First-principles data

Calculations on a Si atom (bonded to 4 N at 1.69 to 1.94 Å; 2.7 Å from the defect's centre; 6.4 Å into the amorphous Si3N4 from the other interface) at an N vacancy (charge +1; 6.2 Å into the amorphous Si3N4 from the interface) in a stack of SiO2 with an underlying Si3N4 layer with HSE06 ΔSCF (remark: atoms' shifts narrowly missed their lab check; one small model of the interface; the frozen core made Si's shifts 12% too large in test molecules) yield a defect-induced shift in the Si 2p binding energy of the same atom of 0.85 eV.